## pristine InP(110), reaction In(CH3)3(g) → In(CH3)2* + CH3* (dissociative adsorption; In(CH3)2 goes to the P atom and CH3 to the In atom) at two top atoms that face each other across a trough (bare In and bare P), simulation cell of area 1.47 nm²
HSE06-D3(BJ)//r2SCAN+rVV10 results
remark: its k-points omit Γ, so the gap may be too wide
theoretical gap of the thin slab with its surface states (before the step): 2.37 eV
highest occupied level of the slab (before the step, relative to vacuum): -5.83 eV
lowest unoccupied level of the slab (before the step, relative to vacuum): -3.46 eV
theoretical gap of the thin slab with its surface states (with the products adsorbed): 2.26 eV

## polar Pca2₁ phase of HfO2 with 6.25 cat.% Sc and compensating vacancies on 1.56% of O sites, epitaxial constraint: polar phase (111), biaxial strain -2%, orientation of lowest energy for this phase, 1 SQS, Hf30Sc2O63
DFT (LDA) results
remark: not checked against measurements
shortest edge of the pseudocubic cell: 4.947 Å
middle edge of the pseudocubic cell: 4.978 Å
longest edge of the pseudocubic cell: 5.128 Å

## La2Si2O7 (amorphous), reaction Si-O + NH3 → Si-NH2 + H-O of one molecule with one Si-O bond, scission of one typical 1.71 Å bond, first shell of attacked Si: 4 O, of departing O: 2 Si + 1 La, O-centered angles involving this bond 88° and 127°
transition-state theory on r2SCAN+rVV10 results
remark: not checked against measurements; a learned potential made the glass; other bonds change too; the search is unsure in glasses with a metal; the highest of 2 saddles; includes the molecule's move from another atom, where it may react more easily; rough, as the saddle's unstable mode wasn't resolved; a higher saddle may lie on the way; no tunnelling or back reaction
log10 of the rate constant in s⁻¹ (once the molecule is beside the bond, 400 °C): 2.6
log10 of the rate constant in s⁻¹ (once the molecule is beside the bond, 900 °C): 7.3

## rhombohedral (R3m) InGaZnO4 in which 4% of the In is replaced by Hf ([Hf] = 4.9×10²⁰ cm⁻³), Ga and Zn on distinct layers, neutral supercell dopants, host r2SCAN lattice constants, 3m site symmetry, SOC neglected
DFT-r2SCAN results
remark: not checked against measurements; another form is close in energy, and other methods may prefer it
Fermi level above the conduction band edge (undoped host with as many electrons in rigid bands): 0.788 eV
density of states at the Fermi level (undoped host with as many electrons in rigid bands): 1.1e+21 per eV per cm³